interstitial H near the pseudomorphic Al0.25Ga0.75As/GaAs(001) interface, 0.1 Å into the GaAs from interface 1, bonded to 1 As + 1 Ga at charge +1, bonded to 1 Ga at charge -1, Fermi level at the VBM of GaAs, against H2 molecules
functional: r2SCAN
remark: one site in one model; not checked against measurements
formation energy (charge +1): 0.99 eV
formation energy (charge 0): 1.93 eV
formation energy (charge -1): 2.17 eV

interstitial H near the interface of ZrO2/SiO2 on Si(001), 1.4 Å into the amorphous SiO2 from interface 2, the first interface of SiO2 with ZrO2, bonded to 1 O at charge +1, bonded to 3 Zr at charge -1, Fermi level at the VBM of Si, against H2 molecules
functional: HSE06
remark: one site in one model; not checked against measurements
formation energy (charge +1): -0.28 eV

CH3N(CH)CH on Al/Ru-terminated RuAl(110)
functional: optB88-vdW//rev-vdW-DF2
remark: the same calculation in rev-vdW-DF2 missed its lab check
formation energy (against CH4(g), NH3(g) and H2(g)): 3.11 eV

missing Si atom close to the Si4O5N2/Si(001) heterointerface, 7.7 Å past interface 1 into silicon, position bonded to 4 Si, electron chemical potential at the Si VBM, atomic chemical potential from Si
functional: r2SCAN
remark: one site in one model; a broken-symmetry spin state; not checked against measurements
formation energy (charge 0): 3.75 eV

fluorine interstitial defect in amorphous In-Ga-Zn oxide of metal composition In:Ga:Zn = 2:1:3, site where it relaxes to a fluoride ion in charge state -1, F coordinated to two Zn atoms at 2.06 and 2.06 Å, E_F at the CBM, relative to ½F2
functional: HSE06 (relaxed in HSE06)
remark: a learned potential made the glass; not checked against measurements; one site in one model; includes a lasting rearrangement of the glass
formation energy (charge -1): -3.05 eV

cyclo[CCHCHCHCH] adsorbed on Si/Ti-terminated C54-TiSi2(131) (axes a < b < c)
functional: optB88-vdW//rev-vdW-DF2
remark: the same calculation in rev-vdW-DF2 missed its lab check
formation energy (against CH4(g) and H2(g)): 4.17 eV

O-site F dopant in amorphous InGaZnO (In/Ga/Zn = 1/2/1), mean over sites, E_F = E_c, versus ½F2 and ½O2
functional: DD-PBE0
remark: a learned potential made the glass; not checked against measurements
formation energy (charge +1): -0.38 eV

Ni(CH2CHCH) on nickel-terminated δ-Ni2Si(100) (axes b < a < c) with a pre-existing SiCl coverage of 8.6 per nm², surface cell area 1.05 nm²
functional: RPBE//rev-vdW-DF2
remark: the same calculation in rev-vdW-DF2 missed its lab check on clean surfaces; the layer rearranges into a higher form than its reference, and a lower one may exist; the layer has a lower arrangement that the search missed
formation energy (against Ni(s), CH4(g) and H2(g)): 5.76 eV
change in adsorption energy from the clean surface (positive if weaker): 2.02 eV

CHOH adsorbate on Ir(111) precovered with acetylacetonate (acac) at an areal density of 1.9 nm⁻², 1.61 nm² cell, acac: acetylacetonate
functional: rev-vdW-DF2
remark: this method missed its lab check on clean surfaces
formation energy (against CH4(g), H2O(g) and H2(g)): 0.90 eV

a Ge vacancy near the interface of GeO2 on Ge(001), 0.1 Å into the amorphous GeO2 from interface 2, at a site bonded to 1 Ge + 3 O, Fermi level at the VBM of Ge, against Ge
functional: HSE06
remark: one site in one model; the defect moves or rebonds away from this site; not checked against measurements
formation energy (charge -1): 2.52 eV
formation energy (charge -2): 2.94 eV

SiH3 adsorbed on the Cl-precovered (8.1 nm⁻²), Si-terminated (112) surface of tetragonal MoSi2, surface cell area 1.24 nm²
functional: rev-vdW-DF2
remark: this method missed its lab check on clean surfaces; the surface itself rearranges; the layer rearranges into a higher form than its reference, and a lower one may exist; the layer has a lower arrangement that the search missed; may include a further rebuilding of the surface
formation energy (against SiH4(g) and H2(g)): 0.20 eV
change in adsorption energy from the clean surface (positive if weaker): 0.98 eV

interstitial H near the interface of amorphous La2O3 on amorphous HfO2, 3.8 Å into the amorphous HfO2 from interface 1, bonded to 1 O at charge +1, bonded to 2 Hf + 2 La at charge -1, Fermi level at the VBM of amorphous La2O3, against H2 molecules
functional: HISS
remark: one site in one model; not checked against measurements
formation energy (charge 0): 2.76 eV

AlH(CH3) adsorbed on the mixed aluminum/nickel-terminated (110) face of NiAl already covered with 3.2 PF3 species per square nanometer, surface cell area 0.94 nm²
functional: RPBE//rev-vdW-DF2
remark: the same calculation in rev-vdW-DF2 missed its lab check on clean surfaces
formation energy (against Al(s) and CH4(g)): -0.08 eV
change in adsorption energy from the clean surface (positive if weaker): 0.03 eV

CHCO on Rh(100)
functional: r2SCAN+rVV10//rev-vdW-DF2
remark: the same calculation in rev-vdW-DF2 missed its lab check
formation energy (against CH4(g), H2O(g) and H2(g)): 2.38 eV

near-interface interstitial H atom in the HfO2-on-GaN(0001) stack, 1.0 Angstrom into the amorphous HfO2 layer from interface 1, the Ga-face (0001) GaN/HfO2 interface, +1 state bonded to 1 O, -1 state bonded to 2 Hf, Fermi level at the top of the GaN valence band, against H2 molecules
functional: HSE06
remark: one site in one model; not checked against measurements
formation energy (charge +1): -2.27 eV

N_O defect near the interface between amorphous HfO2 and the amorphous InGaZn4O7 beneath it, 2.9 Å into the amorphous InGaZn4O7 from interface 2, at a site bonded to 1 Ga + 3 Zn, Fermi level at the VBM of amorphous InGaZn4O7, against N2 molecules and O2 molecules
functional: HSE06
remark: one site in one model; not checked against measurements
formation energy (charge 0): 4.81 eV
formation energy (charge -1): 6.58 eV

near-interface interstitial O atom in the Al2SiO5-on-GaN(0001) stack, 4.6 Å into the amorphous Al2SiO5 from interface 2, the N face, (000-1), of GaN against Al2SiO5, bonded to 2 Al + 1 O at charge 0, bonded to 2 Al at charge -2, Fermi level at the VBM of GaN, against O2 molecules
functional: HISS
remark: one site in one model; not checked against measurements
formation energy (charge 0): 0.86 eV

HCO on Mo(321) with 2.7 preadsorbed CH2CHCH2 per nm², surface cell area 1.11 nm²
functional: RPBE//rev-vdW-DF2
remark: the same calculation in rev-vdW-DF2 missed its lab check on clean surfaces
formation energy (against CH4(g), H2O(g) and H2(g)): 1.31 eV
change in adsorption energy from the clean surface (positive if weaker): 0.42 eV

interstitial O2 in an amorphous In–Ga–Zn oxide with atomic ratio In:Ga:Zn = 5:1:3, at a site beside a void where it rests at charge 0 as a triplet O2 molecule, with O bonded to Zn at 2.18 Å, Zn at 2.28 Å, and O bonded to In at 2.60 Å, Fermi level at the conduction band minimum, against O2 gas
functional: r2SCAN
remark: a learned potential made the glass; not checked against measurements, and a related check on crystals missed; without dispersion; one site in one model
formation energy (charge -1): 0.18 eV
formation energy (charge -2): 0.11 eV

O-site F dopant in amorphous InGaZnO (In/Ga/Zn = 3/1/1), on O site, pre-defect bond distances 1.87 Å to Ga and 2.18/2.25/2.30 Å to In, E_C − E_F = 0, w.r.t. ½F2 and ½O2
functional: DD-PBE0
remark: a learned potential made the glass; not checked against measurements; one site in one model
formation energy (charge +1): -0.45 eV

vacant O site near the junction of Al2O3 with the (001) surface of Si, 6.7 Å into the amorphous Al2O3 from interface 2, the lower (001) face of Si against Al2O3, at a site bonded to 3 Al, Fermi level at the VBM of Si, against O2 molecules
functional: HISS
remark: one site in one model; not checked against measurements
formation energy (charge +1): 5.55 eV
formation energy (charge 0): 6.75 eV

Al(N(CH3)2)2Cp adsorbed on Al/Cu-terminated η2-CuAl(001) (axes b < c < a)
functional: rev-vdW-DF2
remark: this method missed its lab check; an adsorbate's ring lies on the surface, and has nearly left its metal
formation energy (against Al(N(CH3)2)2Cp(g)): -3.23 eV
formation energy (against Al(s), CH4(g), NH3(g) and H2(g)): 6.00 eV

O vacancy near the interface of Hf0.5Zr0.5O2/SiO2 on Si(001), 2.7 Å into the amorphous SiO2 from interface 2, the first interface of SiO2 with Hf0.5Zr0.5O2, at a site bonded to 2 Si, Fermi level at the VBM of Si, against O2 molecules
functional: HSE06
remark: one site in one model; not converged with the cell's size; not checked against measurements
formation energy (charge +2): 5.25 eV

near-interface As vacancy at Al2O3 on As-terminated In0.5Ga0.5As(001), 6.8 Å into the In0.5Ga0.5As from interface 1, the upper As-terminated (001) face of In0.5Ga0.5As against Al2O3, at a site bonded to 2 Ga + 2 In, Fermi level at the VBM of In0.5Ga0.5As, against grey As
functional: HISS
remark: one site in one model; includes a wider rearrangement of the stack; not checked against measurements
formation energy (charge -2): 5.55 eV

substitutional N on the O site near the interface of SiO2 on the polar faces of Al0.25Ga0.75N, 1.1 Å into the amorphous SiO2 from interface 1, the metal face, (0001), of Al0.25Ga0.75N against SiO2, at a site bonded to 1 Al + 1 Si, Fermi level at the VBM of Al0.25Ga0.75N, against N2 molecules and O2 molecules
functional: HISS
remark: one site in one model; not checked against measurements
formation energy (charge +3): 2.52 eV
formation energy (charge +2): 2.57 eV
formation energy (charge +1): 3.65 eV
formation energy (charge 0): 5.57 eV
formation energy (charge -1): 8.76 eV

F_i in amorphous In2O3, at a site where it rests at charge -1 as a fluoride ion, with F bonded to In at 2.20 Å, In at 2.27 Å, In at 2.45 Å, In at 2.48 Å, Fermi level at the conduction band minimum, against ½F2
functional: DD-PBE0
remark: a learned potential made the glass; not checked against measurements; one site in one model
formation energy (charge -1): -2.65 eV

O_i near the a-HfO2/1L-WS2 interface, 3.7 Å into the amorphous HfO2 from interface 2, bonded to 2 Hf at charge 0, bonded to 4 Hf at charge -2, Fermi level at the VBM of monolayer WS2, against O2 molecules
functional: HISS
remark: one site in one model; the defect moves or rebonds away from this site; not checked against measurements
formation energy (charge 0): 0.85 eV

self-trapped holes (a peroxide at charge +2) in amorphous Ga-Zn oxide (Ga:Zn = 1:5), localized on atoms a few Å from an O site at the valence-band maximum, starting O–Ga distance 1.89 Å and O–Zn distances 2.02, 2.08 and 2.16 Å, Fermi level set to the CBM, relative to the unperturbed film
functional: HISS
remark: a learned potential made the glass; not checked against measurements, and a related check on crystals missed; a single hole may be bound too weakly; one site in one model; includes a lasting rearrangement of the glass; a lower form of another sort isn't counted
formation energy (charge +1): 2.79 eV

CH2CH2I adsorbed on Ru(0001) precovered with 4.9 I per nm², 1.02 nm² cell
functional: optB88-vdW//rev-vdW-DF2
remark: the same calculation in rev-vdW-DF2 missed its lab check on clean surfaces; an adsorbed state may be short-lived
formation energy (against CH4(g), HI(g) and H2(g)): 1.33 eV

Cl on O's site in amorphous Ga-Zn oxide (Ga:Zn = 1:2), mean over sites, Fermi level at the conduction band minimum, against ½Cl2 and ½O2
functional: DD-PBE0
remark: a learned potential made the glass; not checked against measurements
formation energy (charge +1): 2.42 eV

near-interface interstitial O atom in the Al2O3-on-GaN(0001) stack, 0.0 Å into the GaN from interface 2, the N face, (000-1), of GaN against Al2O3, bonded to 3 Ga at charge +2, bonded to 3 Al at charge -2, Fermi level at the VBM of GaN, against O2 molecules
functional: HISS
remark: one site in one model; includes a wider rearrangement of the stack; the defect moves or rebonds away from this site; its depth differs with its charge; not checked against measurements
formation energy (charge +2): -2.98 eV
formation energy (charge +1): -0.87 eV

SiH2CH3 adsorbed on Si-terminated NbSi2(10-12) precovered with 7.8 CH3O per nm², 1.53 nm² cell
functional: optB88-vdW//rev-vdW-DF2
remark: the same calculation in rev-vdW-DF2 missed its lab check on clean surfaces; the surface itself rearranges; an adsorbed state may be short-lived
formation energy (against CH4(g), SiH4(g) and H2(g)): 0.70 eV
change in adsorption energy from the clean surface (positive if weaker): 1.34 eV